Calculated properties

amorphous Al2O3 with 7.2×10¹⁴ OH/cm², reaction O-H* + WCl5 → O-WCl4* + HCl at a full inhibitor layer of acetylacetone (enol) (bound by Hacac + OH* → C5H7O2* + H2O; 3.6 per nm²), surface cell area 1.11 nm² | r²SCAN+rVV10 (remark: not checked against measurements; a surface atom is drawn up, over an unknown barrier; one patch of a glass that a learned potential made; the slab has a lower form) | reaction energy (from the separated reactants to the adsorbed products): -0.44 eV | reaction energy (from the separated reactants to the separated products): -0.23 eV
PtAl (P2_13), freestanding NW (wire axis ∥ [100], D = 0.48 nm), 6 atoms/cell, cell formula Al3Pt3, 300 K, I ∥ wire axis | PBEsol + non-self-consistent spin-orbit coupling on rescaled r²SCAN geometries (remark: not checked against measurements; partly reconstructed from the ideal cut) | ballistic conductance: 3.00 G₀ | ballistic conductance per cross-sectional area: 1.31 ×10¹⁵ S/m² | ratio to the bulk's ballistic conductance per area: 6.61 | ratio to the bulk's conductivity (at the same constant relaxation time): 10.1